Calculated properties

Calculations on an O atom (bonded to 2 Ga and 1 Zn at 1.85 to 1.99 Å) in a-Ga-Zn-O (cation ratio Ga:Zn = 2:1) (melt-quench model no. 8, without defects) with r²SCAN (remark: such values missed their lab check; a learned potential made the glass; the sign means little, as η is near 1) yield a ¹⁷O quadrupolar coupling constant C_Q of -5.81 MHz and a η (EFG) of 0.98.

With r²SCAN, we obtain for a Ga atom (with a share of the trapped electrons; neighbours O at 1.86, 1.93 and 2.02 Å; nearest metal Zn at 2.50 Å; 3.48 Å from the defect) at interstitial H (charge -1; as a hydroxyl; nearest metals Zn at 2.4 Å, Zn at 2.4 Å, Zn at 2.6 Å, Zn at 2.7 Å and Zn at 3.2 Å) in a-Ga-Zn-O (cation ratio Ga:Zn = 1:1) (remark: a learned potential made the glass; metals trap two of the electrons; includes a lasting rearrangement of the glass) an increase in s-electron count within the atomic sphere relative to the same atom without the defect of 0.15.

With harmonic transition-state theory on RPBE//rev-vdW-DF2, we obtain for the reaction Rh(EtCp)(chd)* → Rh(chd)* + (EtCp)* on Rh(211) precovered with 11.2 H per nm² (1.78 nm² cell, chd: 1,3-cyclohexadiene) (remark: the saddle has no imaginary mode on a rigid slab; an earlier saddle may be higher; may be too fast, as any rise to the separated fragments isn't counted) a log₁₀ of the reaction probability per gas-surface collision at 300 °C, without blocking by the layer of -12.2.

Calculations on Al(C2H5)F2 on Al-terminated Ni2Al3(10-11) with rev-vdW-DF2 yield a change in zero-point energy upon adsorption of 0.01 eV, a change in work function due to adsorption of one adsorbate per 1.21 nm² of 0.17 eV and a highest unscaled harmonic adsorbate frequency ω_max of 2983 cm⁻¹.

With r²SCAN, we obtain for a suspended (101)-oriented film, 0.59 nm in thickness, of molybdenum disilicide (I4/mmm) (6-atomic-layer slab, Si-terminated on both sides, unrelaxed spacing of 0.99 Å to the subsurface Mo layer, ordered N adlayer of 7.4 atoms/nm² on the top surface) (remark: partly reconstructed from the ideal cut; magnetic here, unlike the bulk, perhaps spuriously; functionals differ widely on its moments) a DOS at E_F per conductor atom of 0.417 states/(eV atom).

With r2SCAN ΔSCF on r2SCAN+rVV10 geometries, we obtain for a Cu atom (in C5H7CuO2; bonded to O, and to 3 Al of the surface) of the adsorbed product of the step Cu(acac)2 → Cu(acac)* + acac* on bare Al(111) (coverage 0.91 per nm²) (remark: not checked against measurements; the product may have lower forms; less sure for a transition metal in a compound) a core-level Cu 2p3/2 binding-energy shift (relative to Cu bonded to 2 O and 2 C in gaseous Cu(hfac)(vtms), after adding the adsorbate-free surface's work function) of -2.59 eV, an initial-state part of the Cu 2p3/2 shift (relative to Cu bonded to 2 O and 2 C in gaseous Cu(hfac)(vtms), after adding the adsorbate-free surface's work function) of 0.00 eV and a final-state (screening) part of the Cu 2p3/2 shift (relative to Cu bonded to 2 O and 2 C in gaseous Cu(hfac)(vtms), after adding the adsorbate-free surface's work function) of -2.59 eV.

With r²SCAN, we obtain for an extra Ag atom in organosilicate glass (SiCOH) with one methyl group to three Si (mean over cells' lowest sites) (remark: not checked against measurements; the glass is a bond-switching model) an E(+/0) - E_VBM of 3.82 eV and an E(0/−) - E_VBM of 4.78 eV.

Calculations on a Ga atom (bonded to 5 O at 1.81 to 2.02 Å) in amorphous Ga2O3 (a-Ga2O3) (melt-quench model no. 8, without defects) with r²SCAN (remark: such values missed their lab check; a learned potential made the glass) yield a nuclear quadrupole coupling constant C_Q of ⁷¹Ga of -26.4 MHz and a η (EFG) of 0.45.

Calculations on one Re atom on free-standing monolayer 1H-WSe2 with two neighbouring empty Se columns with HSE06+rVV10 on r2SCAN+rVV10 geometries (remark: the same calculation in r2SCAN+rVV10 missed its lab check; at its deepest site the atom has taken the place of one W, which it pushed off) yield a depth of the deepest binding site below the free-atom energy (positive if bound) of 5.71 eV and a lowest-energy-site energy with respect to an adatom on the pristine monolayer of -5.16 eV.

With r²SCAN, we obtain for an O atom (bonded to 2 Ga and 1 Zn; 3.36 Å from the defect) at interstitial H (charge -1; as H on metal; nearest metals In at 1.8 Å, In at 3.0 Å, Ga at 3.1 Å, Ga at 3.2 Å and Ga at 3.2 Å) in amorphous In-Ga-Zn-O (In:Ga:Zn = 1:4:1) (remark: not checked against measurements; a learned potential made the glass; usually not the lowest form at this charge; includes a lasting rearrangement of the glass; without the cell's charged background, about 0.2 eV higher per unit of positive charge; with the core hole its sign may differ) an O 1s BE shift (initial state only) vs. mean O BE of the defect-free film of -0.23 eV and an initial-state O 1s core-level binding energy shift relative to the same atom in the defect-free structure of 0.09 eV.

Calculations on an O atom (bonded to C; O-C 1.16 Å) of intact adsorbed dicobalt hexacarbonyl tert-butylacetylene on adsorbate-free β-Si3N4(0001) (0.67 nm⁻² coverage) with HSE06 ΔSCF on r2SCAN+rVV10 geometries (remark: not checked against measurements; the surface is metastable, as it has a lower form; partly dissociated, with a bond stretched by over 18%; at best metastable, as a reacted form is lower; a bond of the surface opens) yield a core-level O 1s binding-energy shift (relative to O bonded to C in gaseous CCTBA) of -1.72 eV.

With harmonic transition-state theory on r2SCAN+rVV10//rev-vdW-DF2, we obtain for the reaction Si3H8* → SiH3SiH2* + SiH3* on Ni-terminated δ-Ni2Si(100) (axes b < a < c) precovered with 2.9 CH2CHCH2 per nm² (in-plane cell area 1.05 nm²) (remark: the same calculation in rev-vdW-DF2 missed its lab check on clean surfaces' barriers; the layer rearranges into a higher form than its reference, and a lower one may exist) a log₁₀ of the reaction probability per gas-surface collision at 300 °C, without blocking by the layer of 0.0.

With HSE06 on r2SCAN geometries, we obtain for the recoil ejection of HfF4 from the surface of rearranged form of fluorinated monoclinic HfO2(-111), with F, then modified (O replaced by 2 F: 4.6 per nm²) (collective kick of the HfF4 unit (shared ligands in) along the surface normal, outward, 2 Hf–F and 2 F–Hf bonds to the surface, Hf at −1.26 Å relative to the highest atom, 1.31 nm² cell, 0 K) (remark: not checked against measurements) an energy required to fully detach neutral HfF4 without re-optimisation of either fragment of 5.45 eV.

With RPBE on r2SCAN geometries, we obtain for vacancy-mediated Co diffusion in niobium disilicide (P6222) (replacing niobium, with a niobium-site vacancy as its partner) (remark: not checked against measurements) an impurity–vacancy binding energy (positive if attractive) of 0.24 eV.

With r²SCAN, we obtain for a B interstitial (B_i) in tantalum mononitride (P-62m) (minimum-energy B_N kick-out configuration, B adjacent to 1 N, N host atoms displaced from lattice sites) (remark: rough, from a coarse k-mesh) a trace of the relaxation volume tensor of 9.4 Å³.

With r²SCAN, we obtain for an In atom (with a share of the trapped electrons; neighbours O at 2.08, 2.15 and 2.18 Å; nearest metal In at 2.85 Å; 2.3 Å from the defect) at an O vacancy holding one H (charge -1; as H on metal; the missing O was bonded to 1 In and 2 Ga; nearest metals Ga at 1.9 Å, Ga at 2.0 Å, In at 2.3 Å, In at 3.0 Å and Zn at 3.5 Å) in amorphous In-Ga-Zn oxide (In:Ga:Zn = 2:1:1) (remark: a learned potential made the glass; it may ionize in a larger cell; metals trap two of the electrons, and in HSE06 such forms are almost never as stable as charge +1) an increase in s-electron count within the atomic sphere relative to the same atom without the defect of 0.19.

With HSE, we obtain for the Pt-Ga pair (Pt_Si–Ga_Si) in c-silicon (charge 0, spin 1/2, about Cs symmetry, nucleus: Si with 3 Si at 2.34 to 2.36 Å and 1 Ga at 2.39 Å, 4.01 Å from the atom with the most spin) a spin-up minus spin-down electron count in the atom's Voronoi cell of 0.040 electrons, a site-projected net spin of s character (PAW sphere) of 0.003 electrons and a net p-electron spin within the atom's projector augmented-wave sphere of 0.017 electrons.

Calculations on the recoil ejection of F from the surface of fluorinated C-type In2O3(111) with 3.4 bridging F per nm² (recoil of the topmost F atom (2 F-In bonds to the surface) at 25° to the outward normal, random open azimuth, 1.78 nm² supercell at 0 K) with r2SCAN molecular dynamics (remark: not checked against measurements) yield an estimated residual outward kinetic energy of F after escape, for a recoil energy of 6.572 eV of 0.15 eV, an estimated residual outward kinetic energy of F after escape, for a recoil energy of 7.057 eV of 0.53 eV and an estimated residual outward kinetic energy of F after escape, for a recoil energy of 8.354 eV of 1.59 eV.

With r2SCAN+rVV10, we obtain for Sc/H co-substituted polar orthorhombic HfO2, Sc at 6.25% of the cation sublattice and H at 3.12% of the anion sublattice (zero stress, one Hf30Sc2O62H2 SQS supercell, coherent switching, oxygen moving across the cation planes, Pbcm pathway) a mean anion travel with respect to the cation sublattice of 0.700 Å and a path-averaged dynamical charge of the anion of -1.97 e.

Calculations on the reaction Al(CH3CH(CH2)CH3)3I* → Al(CH3CH(CH2)CH3)3* + I* on Al-terminated D023-ZrAl3(110) with rev-vdW-DF2 (remark: this method missed its lab check; an adsorbate has partly split; a reactant or product has no intact minimum) yield an intrinsic activation energy of the surface step, from the adsorbed reactant of 0.59 eV.

With HSE06 on r2SCAN geometries, we obtain for a Ga atom (bonded to 4 O at 1.79 to 1.88 Å) in a-Ga-Zn-O (cation ratio Ga:Zn = 1:2) (melt-quench model no. 3, without defects) (remark: such values missed their lab check; a learned potential made the glass; the sign means little, as η is near 1) a nuclear quadrupole coupling constant C_Q of ⁷¹Ga of -15.2 MHz.

Calculations on one impact of a neutral 25 eV Ar atom on 1L-WSe2 (normal incidence, on a line 0.51 Å from Se at the top and 1.48 Å from W 1.7 Å below the top, slab at 0 K, depth measured down from the highest host atom, negative above it) with r2SCAN molecular dynamics (remark: one trajectory, not a mean) yield a substrate kinetic energy E_k at 42.4 fs of 8.04 eV, a substrate kinetic energy E_k at 54.7 fs of 7.52 eV, a substrate kinetic energy E_k at 66.8 fs of 11.07 eV, a substrate kinetic energy E_k at 78.3 fs of 11.38 eV, a substrate kinetic energy E_k at 89.5 fs of 10.01 eV and a substrate kinetic energy E_k at 100.7 fs of 8.13 eV.

With r²SCAN, we obtain for Al-site Au (Au_Al) in Al3 Ru2 (I4/mmm) (most stable of the symmetry-inequivalent sites, chemical-potential limits from the pure elements or the onset of spontaneous vacancies, other compounds neglected) (remark: not checked against measurements) a solution energy of Au under Ru-rich conditions, relative to bulk Au of 1.09 eV and a solution energy of Au under Al-rich conditions, relative to bulk Au of 2.37 eV.

With r2SCAN+rVV10, we obtain for the initially clean α-MoO3(010) surface after adsorption of 7.0 HBr molecules per nm² (surface area of 1.29 nm² per cell) (remark: a rebuilt layer, which a real surface needn't reach; the slab may be too thin) a number of back bonds broken in the simulation cell of 9.

With r2SCAN on HSE06 geometries, we obtain for the H-Ca pair (H_i–Ca_Y) in cubic yttria (charge -1, spin 1/2, on the Y site with 6 O at a mean 2.28 Å, about C1 symmetry, nucleus: O with 4 Y at 2.26 to 2.31 Å and 1 H at 2.50 Å, 2.5 Å from the atom with the most spin) (remark: this charge is never the stable one; in a test radical the isotropic part was over 25% off the all-electron value) a ¹⁷O hyperfine coupling (A_xx + A_yy + A_zz)/3 of -17.4 MHz and an anisotropic ¹⁷O hyperfine coupling constant b (A∥ = a + 2b) of -9.40 MHz.

Calculations on an In atom (bonded to 6 O; to 5 O without the defect; 2.49 Å from the defect) at two interstitial H from a split H2 (charge 0; as one H on metal and a hydroxyl; the metals nearest to either H are In at 1.9 Å, In at 2.4 Å, Ga at 2.4 Å, In at 2.5 Å and In at 2.9 Å) in a-In-Ga-O (cation ratio In:Ga = 3:1) with r²SCAN (remark: such values missed their lab check, which had only other elements; a learned potential made the glass) yield a quadrupole coupling constant C_Q of ¹¹⁵In of -151 MHz and a η (EFG) of 0.66.

With HSE06 on r2SCAN geometries, we obtain for an O atom (bonded to 2 In and 1 Ga at 1.83 to 2.22 Å) in amorphous In-Ga-Zn-O (In:Ga:Zn = 3:2:1) (melt-quench model no. 6, without defects) (remark: such values missed their lab check; a learned potential made the glass) a ¹⁷O quadrupolar coupling constant C_Q of 5.29 MHz.

Calculations on the vacancy-In pair (V_O–In_Zn) in wurtzite zinc(II) oxide (spin-polarized, total moment 0 μB at charge state +3 and 1 μB at charge state +2, not the lowest-energy structure but a metastable one at charge state +2) with HSE06 + one-dimensional multiphonon theory (remark: one charge is never the lowest (negative U); the pair isn't bound at some charges; one vibration describes it poorly; other routes probably dominate; the repulsion is overstated; such values missed their lab check badly, and real capture can be far faster) yield a direct non-radiative multiphonon capture cross-section for holes at 300 K, defect initially in charge state +2 of 3.8e-24 cm², a direct non-radiative multiphonon capture cross-section for holes at 450 K, defect initially in charge state +2 of 3.8e-23 cm², a hole capture coefficient C_p at 300 K by direct multiphonon capture, initial charge state +2 of 3.4e-17 cm³/s and a local Arrhenius activation energy of the cross-section for capturing a hole at charge +2, near 300 K of 0.16 eV.

Calculations on an O atom (bonded to 3 Ga; 3.18 Å from the defect) at an O vacancy (charge 0; the missing O was bonded to 3 Ga; nearest metals Ga at 1.4 Å, Ga at 1.7 Å, Ga at 2.1 Å, Ga at 3.1 Å and Ga at 3.6 Å) in a-In-Ga-O (cation ratio In:Ga = 1:5) with LAK on r2SCAN geometries (remark: such values missed their lab check; a learned potential made the glass) yield a ¹⁷O quadrupolar coupling constant C_Q of 2.47 MHz.

Calculations on HCN* on Ir(100) with rev-vdW-DF2 (remark: this method missed its lab check on binding energies) yield a harmonic ΔG_ads at 200 °C, 10 Pa of -1.01 eV, a harmonic ΔG_ads at 300 °C, 10 Pa of -0.75 eV and a harmonic ΔG_ads at 400 °C, 10 Pa of -0.49 eV.

Calculations on SiH2I2 adsorbed on Si-terminated MnP-type RhSi(011) (axes b < a < c) precovered with 4.4 CH2CHCH2 per nm² (in-plane cell area 1.58 nm²) with rev-vdW-DF2 (remark: this method missed its lab check on clean surfaces; an adsorbed state may be short-lived; it may split as it lands; it binds differently on the clean surface) yield an adsorption energy penalty vs. the clean surface (positive = weaker binding) of 0.29 eV.

With HSE06 (partly with r2SCAN force constants) + T-matrix and Boltzmann transport, we obtain for Se on C's site in C (Fd-3m) (charge +1, 1 unpaired electron, no free-carrier scattering, 1e20 defects/cm³) (remark: the same calculation in r2SCAN missed its lab check on dopants that give free carriers; leaves out scattering by the defect's spin or reorientation; from a small supercell, whose images affect the defect strongly) a relative reduction in κ_ph (300 K) of 85 % and an additional thermal resistivity at 300 K of 2.1 m K/kW.